Simulation summary

Calculations on C3Sn2Zr [Imm2, No. 44] with DFT (LDA) (remark: doubtful: it includes the strain energy of another functional's geometry) yield an enthalpy of formation of 0.5 eV atom⁻¹.
With rMS-RPBEl, we obtain for HfInNb3Pd [P1, No. 1] (remark: doubtful: it includes the strain energy of another functional's geometry) an enthalpy of formation of -0.2 eV atom⁻¹.
With mBEEF, we obtain for LuHfZr2N [P4/mmm] an enthalpy of formation of -0.7 eV atom⁻¹.
With DFT-r2SCAN, we obtain for ordered Cs0.75Rb0.25Br2 [Cm, No. 8] an enthalpy of formation of -1.5 eV atom⁻¹.
Calculations on LuOsSi3 [I4mm] with optPBE-vdW yield an enthalpy of formation of -0.4 eV atom⁻¹.
With PET-OMAD-S (machine-learned potential), we obtain for C2TaTi [Pmmn, No. 59] an enthalpy of formation of -0.9 eV atom⁻¹.
Calculations on Cu4HfPd [F-43m, No. 216] with PET-OMat-S (machine-learned potential) yield an enthalpy of formation of -0.3 eV atom⁻¹.
With TM, we obtain for Ag2Cu3Ni [P2/m, No. 10] (remark: doubtful: the cell isn't fully relaxed) an enthalpy of formation of 0.1 eV atom⁻¹.
Calculations on HgTe3Zn2 [C222_1, No. 20] with DFT (LDA) (remark: doubtful: it includes the strain energy of another functional's geometry) yield an enthalpy of formation of -0.2 eV atom⁻¹.
With DFT (LDA), we obtain for CoFeGaV [F-43m, No. 216] an enthalpy of formation of -0.4 eV atom⁻¹.
With PET-OMat-S (machine-learned potential), we obtain for ordered YW0.5Mo0.5 [P4mm, No. 99] an enthalpy of formation of 0.2 eV atom⁻¹.
Calculations on BeMgTe6Zn4 [P3m1, No. 156] with DFT-PBEsol yield an enthalpy of formation of -0.4 eV atom⁻¹.
With DFT-PBEsol, we obtain for Al3Hf2Zn [R-3m, No. 166] an enthalpy of formation of -0.4 eV atom⁻¹.
With DFT-PBEsol, we obtain for NaCdGaTe3 [Cm] an enthalpy of formation of -0.4 eV atom⁻¹.
With r2SCAN+rVV10, we obtain for PdRuY2Zn [Imm2, No. 44] an enthalpy of formation of -0.6 eV atom⁻¹.
With DFT-HSE06, we obtain for ordered Ta1.5Nb0.5W [Cmm2, No. 35] an enthalpy of formation of 0.0 eV atom⁻¹.
With PBEsol+D3(BJ), we obtain for ordered Mg0.25Zn0.5Cd0.25S0.5Se0.5 [Pm, No. 6] an enthalpy of formation of -0.8 eV atom⁻¹.
Calculations on SrAg2Au [R3m] with MACE-MPA-0 (machine-learned potential) yield an enthalpy of formation of -0.4 eV atom⁻¹.
Calculations on LaLiS2 [R3m, No. 160] with DFT-PBEsol yield an enthalpy of formation of -1.8 eV atom⁻¹.
With DFT-r2SCAN, we obtain for CoGaRuZr [F-43m, No. 216] an enthalpy of formation of -0.5 eV atom⁻¹.
Calculations on TiPTe [Immm] with PET-OMat-S (machine-learned potential) yield an enthalpy of formation of -0.7 eV atom⁻¹.
With r2SCAN+D3(BJ), we obtain for GaKS4Sn [I-4, No. 82] an enthalpy of formation of -0.9 eV atom⁻¹.
With PET-OMat-S (machine-learned potential), we obtain for AlSiSrZn2 [I4mm, No. 107] an enthalpy of formation of -0.3 eV atom⁻¹.
With mBEEF, we obtain for AgAsY [P6_3/mmc, No. 194] (remark: doubtful: it relaxed to a cell whose proportions differ from the given one's by over 8%) an enthalpy of formation of -0.8 eV atom⁻¹.
Calculations on Na3PO4 (trisodium phosphate) [I-42m, No. 121] with SCAN+rVV10 yield an enthalpy of formation of -2.4 eV atom⁻¹. Experimentally, Na3PO4 (tetragonal, P-421c) has a formation enthalpy of -1917 kJ/mol, or -2.484 eV/atom (298 K).
With vdW-DF-cx, we obtain for Se2V3 [I4/mmm, No. 139] (remark: doubtful: it includes the strain energy of another functional's geometry) an enthalpy of formation of -0.5 eV atom⁻¹.
With PET-OMAD-S (machine-learned potential), we obtain for Cu2HgTiSe2Te2 [Fmm2] an enthalpy of formation of -0.3 eV atom⁻¹.
With DFT-HSE06, we obtain for C3Ti5W [P3m1, No. 156] an enthalpy of formation of -0.7 eV atom⁻¹.
Calculations on Zr3In [Pmmm] with r2SCAN-L yield an enthalpy of formation of -0.2 eV atom⁻¹.
With MS-B86bl, we obtain for TiMoN [P4/nmm] an enthalpy of formation of -1.0 eV atom⁻¹.
Calculations on Zr6SeS3 [Amm2] with DFT (LDA) (remark: doubtful: it includes the strain energy of another functional's geometry) yield an enthalpy of formation of -1.4 eV atom⁻¹.
With DFT-r2SCAN, we obtain for K4AuI2Cl [P2/m] an enthalpy of formation of -1.5 eV atom⁻¹.